{"compound": "Nb2Ni2GeSi3", "space_group": "Pm", "method": "SevenNet-l3i5 (machine-learned potential)", "remark": "doubtful: it relaxed to a cell whose proportions differ from the given one's by over 8%", "volume [A^3/atom]": 14.8}
{"compound": "YInN2", "space_group": "Cm", "method": "DFT (PBEsol)", "mean bond length between the Y site and its 6 nearest neighbours [Å]": 2.385}
{"compound": "In3GaH12", "space_group": "R-3m", "method": "DFT (PBEsol)", "bulk elastic modulus [GPa]": 27}
{"compound": "GeSn2N4", "space_group": "R3m", "method": "DFT (PBEsol)", "remark": "doubtful: the gap is so narrow that the bands may be inverted", "direction-averaged hole mass m_h (harmonic mean) [m_e]": 0.740}
{"compound": "boron antimonide", "system": "sheet, +2% biaxial strain in its plane", "method": "HSE06@PBE", "ionization energy [eV]": 4.69}
{"compound": "FeOCl-type titanium nitride bromide", "system": "-4.5% uniaxial strain along [001], other dimensions held", "method": "vdW-DF-C09", "calculated electronic band gap [eV]": 0.50}
{"compound": "ScGe2SbTe5", "space_group": "P3m1", "system": "+2.25% shear strain between [11-20] and [0001]", "method": "rev-vdW-DF2", "direction-averaged hole mass m_h (harmonic mean) [m_e]": 0.133, "E_strained − E_unstrained [meV/atom]": 1.496, "shear stress σ_s [GPa]": 0.720}
{"compound": "Ca2TiTeO6", "space_group": "C2/m", "method": "SevenNet-l3i5 (machine-learned potential)", "lowest optical phonon frequency at Γ (imaginary shown as negative) [cm^-1]": -331.0}
{"compound": "Y2ScNbO7", "space_group": "Cm", "system": "+2.4% biaxial strain in the (010) plane", "method": "HSE06 hybrid DFT", "calculated electronic band gap [eV]": 5.65}
{"compound": "Zn5S4Se", "space_group": "R3m", "system": "at 3 GPa", "method": "DFT (PBEsol)", "calculated electronic band gap [eV]": 1.70}
{"compound": "NbCrAlC", "space_group": "P-6m2", "system": "+2.4% biaxial strain in the (11-20) plane, other dimensions held", "method": "PET-OMAD-S (machine-learned potential)", "E_strained − E_unstrained [meV/atom]": 17.24, "average of the two in-plane principal stresses (tension taken as positive) [GPa]": 8.633}
{"compound": "Cu4In3Sn", "space_group": "Pmm2", "system": "+1% uniaxial strain along [100]", "method": "PET-OMat-S (machine-learned potential)", "volume [A^3/atom]": 18.3}
{"compound": "Bi2RuFeO6", "space_group": "R3", "system": "-1% biaxial strain in the (0001) plane", "method": "DFT (PBEsol)", "mean density of states in a window of roughly ±0.2 eV centred on E_F [states/eV per atom]": 0.675, "spin polarisation near the Fermi level [%]": 24.41, "largest atomic spin magnetic moment [μB]": 3.595, "E_strained − E_unstrained [meV/atom]": 1.752, "average of the two in-plane principal stresses (tension taken as positive) [GPa]": -2.205}
{"compound": "Hf2Zr3VN6", "space_group": "C2", "system": "-1.5% uniaxial strain along [010]", "method": "DFT (PBEsol)", "volume [A^3/atom]": 11.1}
{"compound": "GeSi6C7", "space_group": "R3m", "system": "+1% uniaxial strain along [11-20]", "method": "HSE06+D3(BJ)", "calculated electronic band gap [eV]": 2.50}
{"compound": "Mg2SSe", "space_group": "P-4m2", "system": "+1.6% uniaxial strain along [001]", "method": "PBE0", "calculated electronic band gap [eV]": 4.48}
{"compound": "Ga4PAs2Sb", "space_group": "P1", "system": "P1 order with 60% unlike pairs", "method": "GFN1-xTB (tight binding)", "volume [A^3/atom]": 24.7}
{"compound": "Hf3NbN4", "space_group": "C2/c", "method": "PET-MAD-S 1.6 (machine-learned potential)", "volume [A^3/atom]": 11.5}
{"compound": "Ba2TiSnO6", "space_group": "P4/mmm", "system": "-0.5% biaxial strain in the (001) plane", "method": "DFT (PBEsol)", "E_strained − E_unstrained [meV/atom]": 0.798, "average of the two in-plane principal stresses (tension taken as positive) [GPa]": -1.668}
{"compound": "Ti3ZrO8", "space_group": "Pm", "system": "on the lattice of Ti3GeO8", "method": "HSE06 hybrid DFT", "calculated electronic band gap [eV]": 4.81}
{"compound": "Cu2InAlO4", "space_group": "P-3m1", "system": "-2% biaxial strain in the (10-10) plane", "method": "PET-OMAD-S+D3(BJ) (machine-learned potential)", "lowest optical phonon frequency at Γ (imaginary shown as negative) [cm^-1]": 20.41}
{"compound": "AgLiCl2", "space_group": "R-3m", "system": "+1% uniaxial strain along [0001]", "method": "DFT (PBEsol)", "calculated electronic band gap [eV]": 2.41}
{"compound": "Li2SnWS6", "space_group": "R3", "method": "DFT (PBEsol)", "direction-averaged hole mass m_h (harmonic mean) [m_e]": 0.424}
{"compound": "InAlB2N4", "space_group": "P-6m2", "system": "on the lattice of GaAlB2N4", "method": "DFT-LDA", "calculated electronic band gap [eV]": 0.00}